DFT results

* the reaction H2* → 2 H* on Ir(211) precovered with 2.2 hfac per nm², 1.82 nm² cell, hfac: hexafluoroacetylacetonate: harmonic transition-state theory on optB88-vdW//rev-vdW-DF2 (remark: the same calculation in rev-vdW-DF2 missed its lab check on clean surfaces' barriers; it may split as it lands; the saddle is mainly another motion than the bond's breaking) log10 of the forward rate constant in s⁻¹ (200 °C) 12.3, log10 of the forward rate constant in s⁻¹ (300 °C) 12.5, log10 of the forward rate constant in s⁻¹ (400 °C) 12.5